{"compound": "trigonal LaCoPoO6", "space_group": "P312", "method": "HSE06 hybrid DFT", "calculated bandgap [eV]": 2.38}
{"compound": "perovskite LuGaO3", "system": "(100) surface plane, slab thickness = 11.0 Å", "method": "r²SCAN+rVV10", "calculated bandgap [eV]": 3.11}
{"compound": "triclinic Li4Ga4S4TeSe3", "space_group": "P1", "method": "DFT (PBEsol)", "calculated bandgap [eV]": 2.25}
{"compound": "Co4Zn", "space_group": "I4/m", "method": "r2SCAN meta-GGA", "calculated bandgap [eV]": 0.00}
{"compound": "orthorhombic KVCl6", "space_group": "Imm2", "method": "HSE12", "calculated bandgap [eV]": 2.21}
{"compound": "orthorhombic TiCoGa2", "space_group": "Cmcm", "system": "(001) surface plane, slab thickness = 12.3 Å", "method": "DFT-LDA", "calculated bandgap [eV]": 0.00}
{"compound": "FeCo4Ge", "system": "(100) film, film thickness ~15 Å, plane indexed on the ordered lattice", "method": "r2SCAN meta-GGA", "calculated bandgap [eV]": 0.00}
{"compound": "rhombohedral RhPt3", "space_group": "R-3m", "method": "HSE12s", "calculated bandgap [eV]": 0.00}